DFT results

## MgGaAlO4 (Imma)
GW (G0W0@HSE06) results
calculated bandgap: 6.90 eV